Computed values

At the optB88-vdW//rev-vdW-DF2 level, Rh(CH3)Cl2(ads) on RhAl(110) with Al/Rh termination (remark: the same calculation in rev-vdW-DF2 missed its lab check) shows an E_f (vs. Rh(s), CH4(g), HCl(g), H2(g)) of -0.95 eV. At the r2SCAN level, V_O near the a-HfO2/a-InGaZnO4 interface (a-InGaZnO4 side, 0.9 Å from interface 2, local coordination 2 Ga + 1 Hf, Fermi level at the valence band maximum of a-InGaZnO4, O2 molecule reference) (remark: one site in one model; a nearby site is lower; a lower state of another sort isn't counted; a lower structure may be missing; not checked against measurements) shows an E_form(q = +2) of -0.59 eV. At the r2SCAN+rVV10//rev-vdW-DF2 level, Ti(C6H6)(ads) on TiN(100) with N/Ti termination (remark: the same calculation in rev-vdW-DF2 missed its lab check) shows a formation energy w.r.t. Ti(s) + CH4(g) + H2(g) of 6.91 eV. At the rev-vdW-DF2 level, the CH2CH adsorbate on Cu(111) (remark: this method missed its lab check) shows an energy of formation from CH4(g) and H2(g) of 2.80 eV. According to r2SCAN+rVV10//rev-vdW-DF2, Pt(CH2)(CH3)2Cp adsorbed on Si-terminated PtSi(011) (axes b < a < c) (remark: the same calculation in rev-vdW-DF2 missed its lab check) has a formation energy w.r.t. Pt(s) + CH4(g) + H2(g) of 7.36 eV. At the rev-vdW-DF2 level, CH3CH2CH adsorbed on Ir(211) (remark: this method missed its lab check) shows an energy of formation from CH4(g) and H2(g) of 1.07 eV. According to r2SCAN+rVV10//rev-vdW-DF2, CH3N(CH2)CHCHN(CH2)CH3 adsorbed on Ni-terminated δ-Ni2Si(100) (axes b < a < c) (remark: the same calculation in rev-vdW-DF2 missed its lab check) has a formation energy E_f with respect to gaseous CH4, NH3 and H2 of 5.80 eV. At the r2SCAN level, interstitial-type H defect near the boundary of non-crystalline SiO2 on non-crystalline InGaZnO4 (5.3 Å from interface 1 in a-InGaZnO4, bonded to 1 O for q = +1 and to 1 Ga for q = -1, E_F at the VBM of a-InGaZnO4, relative to H2 molecules) (remark: one site in one model; not checked against measurements) shows an E_form(q = +1) of -2.00 eV and an E_form(q = -1) of 3.03 eV. At the HSE06 level, the O-site N dopant in a-InGaZnO4 (O site originally coordinated by Ga (1.92 Å) and three Zn (1.94, 1.99, 2.06 Å), E_F at the CBM, referenced to ½N2 and ½O2) (remark: a learned potential made the glass; not checked against measurements, and a related check on crystals missed; one site in one model) shows an E_form, charge state +1 of 5.98 eV and an E_form, charge state -1 of 3.57 eV. According to optB88-vdW//rev-vdW-DF2, the CH3NHCH2CH2 adsorbate on Ni(111) (remark: the same calculation in rev-vdW-DF2 missed its lab check) has a formation energy E_f with respect to gaseous CH4, NH3 and H2 of 1.76 eV. According to rev-vdW-DF2, TiCl adsorbed on the Al-terminated (110) surface of γ-TiAl (remark: this method missed its lab check) has a formation energy w.r.t. Ti(s) + HCl(g) + H2(g) of -1.64 eV. According to rev-vdW-DF2, atomic Si adsorbed on Mo(110) precovered with 12.5 C per nm² (1.12 nm² cell) (remark: this method missed its lab check on clean surfaces; the surface itself rearranges; the layer rearranges into a lower form than its reference; the layer has a lower arrangement that the search missed; may include a further rebuilding of the surface) has an energy of formation from SiH4(g) and H2(g) of -1.83 eV and a coverage-induced change in adsorption energy from the clean surface (positive if weaker) of -0.68 eV.